DFT results

interstitial Ni in amorphous Al2O3, charge state 0, averaged over cells by r²SCAN (remark: a learned potential made the glass) → strain energy of the glass at the transition state of migration 1.67 eV